Computed values

1. lone Sn ad-atom on Ag(100): r2SCAN+rVV10 shortest adatom–Ag bond length at the global-minimum site 2.75 Å, adatom height at the lowest-energy site, relative to the outermost atom of the clean surface 1.77 Å, Bader charge q in the most favorable site 0.30 e, abs(ms) of the adatom from Hirshfeld partitioning, lowest-energy adsorption site 0.00 Bohr magnetons